DFT results

DFT-PBEsol gives Hf3Zr3AlBi2 [P-62m] a density of states within about 0.4 eV of the Fermi level of 0.438 states/eV per atom.
DFT-PBEsol predicts that a neutral vacant nitrogen site (site 1 of 3) in Ta3W2N5 [P-6m2, hexagonal] (40-atom cell) has a density of states within about 0.4 eV of the Fermi level of 0.296 states/eV per atom.
DFT-PBEsol gives Sr3CaIr2Au2In8 [Cm, monoclinic] a density of states within about 0.4 eV of the Fermi level of 0.467 states/eV per atom and an energy of mixing from Sr2IrAuIn4 and Ca2IrAuIn4 in the Amm2 structure of -0.120 meV/atom.
DFT-PBEsol predicts that a strontium substitutional on praseodymium in PrNi2Ge2 [I4/mmm, tetragonal] (1 in 5) (remark: doubtful) has a density of states within about 0.4 eV of the Fermi level of 1.605 states/eV per atom and a net spin moment of the cell of 8.275 μB.
r2SCAN+D3(BJ) gives TiPtS4 [P-3m1, trigonal] a density of states within about 0.4 eV of the Fermi level of 0.145 states/eV per atom.
r2SCAN+D3(BJ)-ATM gives Ir3Ge [I4/mcm, tetragonal] a density of states within about 0.4 eV of the Fermi level of 0.566 states/eV per atom.
DFT-r2SCAN predicts that Ti substituting for V in HfVGa [Imma] (1 in 12) has a density of states within about 0.4 eV of the Fermi level of 0.886 states/eV per atom.
DFT-r2SCAN gives Al substituting for Ge (6-fold site) in TiV3C2Ge2 [P3m1] (1 in 8) a density of states within about 0.4 eV of the Fermi level of 0.579 states/eV per atom.
DFT-PBEsol predicts that Zr4Ni7PdSb4 [Pm] (middle pair) has a density of states within about 0.4 eV of the Fermi level of 0.605 states/eV per atom and an interaction energy of the pair (negative for attraction) of -0.034 eV.
DFT-HSE06 gives Sr2Au5Al5 [Pmmm] a density of states within about 0.4 eV of the Fermi level of 0.318 states/eV per atom.
DFT-HSE06 predicts that a rhodium substitutional on iridium in IrPt3 [Pm-3m, cubic] (1 in 8) has a density of states within about 0.4 eV of the Fermi level of 1.037 states/eV per atom.
MS1 predicts that TaFeP [Pnma, orthorhombic] has a density of states within about 0.4 eV of the Fermi level of 0.354 states/eV per atom.
DFT-HSE06 predicts that a neutral Pt vacancy (site 3 of 3) in La2Pt4AlSi3 [C222] (30-atom cell) has a density of states within about 0.4 eV of the Fermi level of 0.439 states/eV per atom.
DFT-r2SCAN predicts that Zr5Sn3C [P6_3/mcm, hexagonal] has a density of states within about 0.4 eV of the Fermi level of 0.520 states/eV per atom.
AM05 predicts that a neutral vacant aluminum site (8-fold site) in RuNi4Al5 [P4/m, tetragonal] (30-atom cell) has a density of states within about 0.4 eV of the Fermi level of 0.468 states/eV per atom.
DFT-PBEsol gives P substituting for S (site 2 of 3) in Sc6SeS5 [C2/m] (1 in 20) a density of states within about 0.4 eV of the Fermi level of 0.499 states/eV per atom.
DFT-PBEsol gives a lutetium substitutional on gadolinium in Ca2GdO3 [C2/m, monoclinic] (1 in 4) a density of states within about 0.4 eV of the Fermi level of 0.331 states/eV per atom, a spin polarisation near the Fermi level of -17.21 %, a net spin moment of the cell of 6.902 μB and a largest spin moment on one atom of 6.866 μB.
BEEF-vdW gives a tantalum substitutional on iridium in CrIr3 [Pm-3m, cubic] (1 in 24) a density of states within about 0.4 eV of the Fermi level of 0.824 states/eV per atom, a spin polarisation near the Fermi level of 32.57 %, a net spin moment of the cell of 10.91 μB and a largest spin moment on one atom of 1.854 μB.
DFT-PBEsol gives an arsenic substitutional on aluminum (next to 6 Al and 8 Ru) in Ru2Al3 [I4/mmm, tetragonal] (16.7% As) (remark: doubtful: the average over energy may be far from the value at the Fermi level itself, and can even change the other way) a density of states within about 0.4 eV of the Fermi level of 0.336 states/eV per atom.
DFT-r2SCAN predicts that YPt2Ge [P6_3/mmc, hexagonal] has a density of states within about 0.4 eV of the Fermi level of 0.366 states/eV per atom.
DFT-HSE06 gives a tin substitutional on aluminum in Nb5Al [C2/m, monoclinic] (1 in 4) a density of states within about 0.4 eV of the Fermi level of 0.684 states/eV per atom.
TASK gives an arsenic substitutional on aluminum in B2 CoAl (25% As) a density of states within about 0.4 eV of the Fermi level of 0.278 states/eV per atom, a spin polarisation near the Fermi level of 40.97 %, a net spin moment of the cell of 2.543 μB and a largest spin moment on one atom of 0.725 μB.
DFT-r2SCAN gives Hf2TiN2 [C2/m, monoclinic] a density of states within about 0.4 eV of the Fermi level of 0.406 states/eV per atom, a shear modulus (Hill average) of 132.7 GPa, a Young's modulus (Hill average) of 330.9 GPa, a Poisson's ratio (Hill average) of 0.247, a longitudinal speed of sound in a polycrystal of 5.982 km/s and a transverse speed of sound in a polycrystal of 3.467 km/s.
DFT-HSE06 predicts that RuZn3 [I4/mmm] has a density of states within about 0.4 eV of the Fermi level of 0.329 states/eV per atom.
BEEF-vdW predicts that a neutral Ag-on-Pd antisite (site 5 of 5) in Pd12Ag3Cu [P4/mmm] (32-atom cell) has a density of states within about 0.4 eV of the Fermi level of 0.911 states/eV per atom.
vdW-DF2 gives karelianite (V2O3) a density of states within about 0.4 eV of the Fermi level of 0.717 states/eV per atom, a spin polarisation near the Fermi level of 83.14 % and a largest spin moment on one atom of 1.881 μB. As measured, it has an ordered moment of 1.2 μB (for V).
DFT-PBEsol gives a nickel substitutional on silicon (site 2 of 3) in SrSi6 [Cmcm, orthorhombic] (1 in 36) a density of states within about 0.4 eV of the Fermi level of 0.286 states/eV per atom.
DFT-PBEsol predicts that a palladium substitutional on platinum (next to 2 Ga, 8 Pt and 2 Y) in YPt6Ga [P4/mmm, tetragonal] (1 in 24) has a density of states within about 0.4 eV of the Fermi level of 0.590 states/eV per atom.
HSE12 predicts that ScIn2Hf4N7 [C2/m, monoclinic] has a density of states within about 0.4 eV of the Fermi level of 0.115 states/eV per atom.
r2SCAN+SOC gives neutral gallium on the magnesium site in Ba2Mg2Ga [C2/c, monoclinic] (40-atom cell) a density of states within about 0.4 eV of the Fermi level of 0.604 states/eV per atom.
HSE06+D3(BJ) gives neutral tantalum on the niobium site in TaNb2WS8 [Imm2, orthorhombic] (24-atom cell) (remark: doubtful: the cells may differ in a second way, such as a distortion that only some of them made, so their differences needn't come from the stated change) a density of states within about 0.4 eV of the Fermi level of 0.370 states/eV per atom.
M06-SX predicts that a neutral vacant lanthanum site in LaZnAl2Si [I4mm, tetragonal] (25-atom cell) has a density of states within about 0.4 eV of the Fermi level of 0.290 states/eV per atom.